DFT results

Formula & Space group & Method & Calculated E$_{g}$ [eV] \\
\hline
Al4As3Sb & R3m & LAK & 1.26 \\